First-principles data

optB88-vdW on rev-vdW-DF2 geometries gives an ordered monolayer of the alkene C10H20 (Si-H* + R-CH=CH2 → Si-CH2CH2R*, R = octyl) on dimerized Si(100)-(2×1) with each dimer atom's dangling bond saturated by one H (2-molecule cell, 3.38 molecules/nm²) (remark: not checked against measurements) a per-molecule reaction energy ΔE$_r$ (from the uncoated surface and gaseous reactant, ΔE$_r$ < 0 favorable) of -2.32 eV.
rev-vdW-DF2 predicts that an ordered monolayer of the alcohol C4H10O (R-OH → RO* + ½ H2, R = butyl) on bare Cu(111) (4.55 molecules per nm², 1 per cell) (remark: not checked against measurements) has a per-molecule reaction energy ΔE$_r$ (from the uncoated surface and gaseous reactant, ΔE$_r$ < 0 favorable) of -0.48 eV, a reaction energy per unit area relative to the uncoated surface and gas-phase molecules (negative = favorable) of -2.2 eV/nm² and a substrate work function before coating of 5.06 eV.
rev-vdW-DF2 predicts that an ordered monolayer of the phosphonic acid C6H6F9O3P (R-PO(OH)2 → RPO3H* + ½ H2, R = 1H,1H,2H,2H-perfluorohexyl) on adsorbate-free Mo(110) surface (1-molecule cell, 2.86 molecules/nm²) (remark: not checked against measurements) has a per-molecule reaction energy ΔE$_r$ (from the uncoated surface and gaseous reactant, ΔE$_r$ < 0 favorable) of -3.10 eV, a reaction energy per unit area relative to the uncoated surface and gas-phase molecules (negative = favorable) of -8.9 eV/nm² and a substrate work function before coating of 4.83 eV.
BEEF-vdW on rev-vdW-DF2 geometries gives an ordered monolayer of the alcohol C18H38O (R-OH → RO* + H*, R = octadecyl, H* on a surface anion) on bare monoclinic HfO2(-111) (2.29 molecules per nm², 1 per cell) (remark: not checked against measurements) a per-molecule reaction energy ΔE$_r$ (from the uncoated surface and gaseous reactant, ΔE$_r$ < 0 favorable) of -2.42 eV.